Ru, -2.4% biaxial strain in the (10-10) plane, other dimensions held | PBE | mean NN distance: 2.606 angstrom | shortest Ru–neighbor distance in the first coordination shell: 2.606 angstrom | longest Ru bond length in the first coordination shell: 2.705 angstrom